| formula | symmetry | case | functional | density of states within about 0.4 eV of the Fermi level [states/eV per atom] |
|---|---|---|---|---|
| ZrNbCN | P3m1, No. 156 | - | r²SCAN | 0.262 |
| hafnium titanium nitride (HfTi$_{5}$N$_{5}$) | C2/m, No. 12 | niobium dopant on a hafnium site (Nb$_{\mathrm{Hf}}$), substituted fraction x = 1/4 | vdW-DF-C09 | 0.475 |